With DFT-r2SCAN, we obtain for orthorhombic Ni5Ga3Si2 (#63) an imaginary part of the dielectric constant due to interband transitions at 3 eV of 12 and an imaginary part of the dielectric constant due to interband transitions at 5 eV of 13.

Calculations on Sc2TiNbN4 (P2/m) with DFT-r2SCAN yield an imaginary part of the dielectric constant due to interband transitions at 3 eV of 3.0 and an imaginary part of the dielectric constant due to interband transitions at 5 eV of 6.0.

Calculations on monoclinic Ba2Pd2In (#15) with DFT-r2SCAN yield an imaginary part of the dielectric constant due to interband transitions at 3 eV of 7.6 and an imaginary part of the dielectric constant due to interband transitions at 5 eV of 4.3.

With DFT-r2SCAN, we obtain for CaPdAgSn (F-43m) an imaginary part of the dielectric constant due to interband transitions at 3 eV of 6.2 and an imaginary part of the dielectric constant due to interband transitions at 5 eV of 7.6.

With r2SCAN+rVV10, we obtain for rhombohedral TiSb3S8 (#166) an imaginary part of the dielectric constant due to interband transitions at 3 eV of 4.2 and an imaginary part of the dielectric constant due to interband transitions at 5 eV of 17.

With DFT-r2SCAN, we obtain for orthorhombic Hf2CuGa (#38) an imaginary part of the dielectric constant due to interband transitions at 0.5 eV of 40, an imaginary part of the dielectric constant due to interband transitions at 0.75 eV of 36, an imaginary part of the dielectric constant due to interband transitions at 1 eV of 32, an imaginary part of the dielectric constant due to interband transitions at 1.25 eV of 25, an imaginary part of the dielectric constant due to interband transitions at 1.5 eV of 17 and an imaginary part of the dielectric constant due to interband transitions at 2 eV of 12.

With DFT-r2SCAN, we obtain for MnNi6Ir (P4/mmm) an imaginary part of the dielectric constant due to interband transitions at 0.5 eV of 57, an imaginary part of the dielectric constant due to interband transitions at 0.75 eV of 43, an imaginary part of the dielectric constant due to interband transitions at 1 eV of 55, an imaginary part of the dielectric constant due to interband transitions at 1.25 eV of 45, an imaginary part of the dielectric constant due to interband transitions at 1.5 eV of 38 and an imaginary part of the dielectric constant due to interband transitions at 2 eV of 26.

Calculations on IrPdZn6 (Pmm2) with DFT-r2SCAN yield an imaginary part of the dielectric constant due to interband transitions at 3 eV of 11 and an imaginary part of the dielectric constant due to interband transitions at 5 eV of 8.0.

With DFT-r2SCAN, we obtain for tetragonal Ti3TaIr12 (#123) an imaginary part of the dielectric constant due to interband transitions at 3 eV of 38 and an imaginary part of the dielectric constant due to interband transitions at 5 eV of 10.

Calculations on Sc4IrZn3 (P4/mmm) with DFT-r2SCAN yield an imaginary part of the dielectric constant due to interband transitions at 3 eV of 10 and an imaginary part of the dielectric constant due to interband transitions at 5 eV of 11.

With DFT-r2SCAN, we obtain for cubic CmAg5 (#216) an imaginary part of the dielectric constant due to interband transitions at 0.5 eV of 115, an imaginary part of the dielectric constant due to interband transitions at 0.75 eV of 64, an imaginary part of the dielectric constant due to interband transitions at 1 eV of 33, an imaginary part of the dielectric constant due to interband transitions at 1.25 eV of 19, an imaginary part of the dielectric constant due to interband transitions at 1.5 eV of 23 and an imaginary part of the dielectric constant due to interband transitions at 2 eV of 15.

Calculations on tetragonal Pt4AgZn5 (#123) with DFT-r2SCAN yield an imaginary part of the dielectric constant due to interband transitions at 0.5 eV of 43, an imaginary part of the dielectric constant due to interband transitions at 0.75 eV of 28, an imaginary part of the dielectric constant due to interband transitions at 1 eV of 20, an imaginary part of the dielectric constant due to interband transitions at 1.25 eV of 16, an imaginary part of the dielectric constant due to interband transitions at 1.5 eV of 14 and an imaginary part of the dielectric constant due to interband transitions at 2 eV of 12.

Calculations on orthorhombic SmPtSn (#62) with DFT-r2SCAN yield an imaginary part of the dielectric constant due to interband transitions at 3 eV of 10 and an imaginary part of the dielectric constant due to interband transitions at 5 eV of 9.2.

With r2SCAN+rVV10, we obtain for orthorhombic La2GaBi (#63) an imaginary part of the dielectric constant due to interband transitions at 3 eV of 11 and an imaginary part of the dielectric constant due to interband transitions at 5 eV of 9.6.

Calculations on monoclinic Mg8Cu2Au (#12) with DFT-r2SCAN yield an imaginary part of the dielectric constant due to interband transitions at 0.5 eV of 101, an imaginary part of the dielectric constant due to interband transitions at 0.75 eV of 54, an imaginary part of the dielectric constant due to interband transitions at 1 eV of 34, an imaginary part of the dielectric constant due to interband transitions at 1.25 eV of 30, an imaginary part of the dielectric constant due to interband transitions at 1.5 eV of 32 and an imaginary part of the dielectric constant due to interband transitions at 2 eV of 15.

With DFT-r2SCAN, we obtain for orthorhombic MgCu5Zn7 (#44) an imaginary part of the dielectric constant due to interband transitions at 3 eV of 8.4 and an imaginary part of the dielectric constant due to interband transitions at 5 eV of 4.3.